DFT results

The (100) face of cubic Ca₆In₂O (space group Fm-3m, cubic) (Ca termination above 2 In) was studied in r²SCAN, where its work function φ equals 2.85 eV.